{"compound": "S3 Se2 Sn6 Te1", "space_group": "C2/m", "method": "r2SCAN+rVV10", "remark": "metallic, and in good metals electrons carry most of the heat", "B/G": 1.90, "speed of sound (longitudinal) [km s⁻¹]": 3.42, "transverse elastic wave velocity vt [km s⁻¹]": 1.90, "mean sound velocity vm [km s⁻¹]": 2.12, "ΘD [K]": 211, "minimum lattice contribution to the thermal conductivity [W m⁻¹ K⁻¹]": 0.45}
{"compound": "C4 Mg1 Sc3", "space_group": "Immm", "method": "r2SCAN", "remark": "metallic, and in good metals electrons carry most of the heat", "B/G": 1.28, "speed of sound (longitudinal) [km s⁻¹]": 9.18, "transverse elastic wave velocity vt [km s⁻¹]": 5.68, "mean sound velocity vm [km s⁻¹]": 6.27, "ΘD [K]": 812, "minimum lattice contribution to the thermal conductivity [W m⁻¹ K⁻¹]": 2.2}